crystal	case	theory	min. Cu-Ir interatomic distance, d_min [Å]	Bader-analysis charge state of the copper solute (negative = electrons gained) [e]	Δδn (normal expansion, relative to clean GB) [Å]
Cu at the Σ11 (113)[1-10] symmetric tilt grain boundary in fcc Ir	substituting for Ir, 1.17 solute atoms per nm²	r2SCAN meta-GGA	2.55	0.38	-0.02